DFT results

crystal; symmetry; theory; result
Li2YScSe4; P2/m; r²SCAN shifted to the HSE06 gap; "n(0) 2.54; high-frequency dielectric constant 6.43; refractive index at 589 nm 2.75; long-wavelength birefringence 0.136; birefringence Δn at 589 nm 0.209; energy at which direct absorption first reaches 1 per micrometre 3.08 eV"
Co3GaN; Pm-3m; DFT (r2SCAN); "Vzz(Co) 2.71 ×10²¹ V/m²; EFG asymmetry parameter η at the Co site 0.00; modulus of the cobalt nuclear quadrupole coupling e²Qq/h 27.5 MHz; highest Co NQR frequency 5.89 MHz; Vzz(Ga) 0.00 ×10²¹ V/m²; Vzz(N) 0.00 ×10²¹ V/m²"